triclinic As1 Ba2 P3 Sb2 (No. 1) was studied in LAK (remark: doubtful: it includes the strain energy of another functional's geometry), where its mixing energy relative to BaSbAs2 and BaSbP2 in the C2/m structure equals 6.798 meV per atom.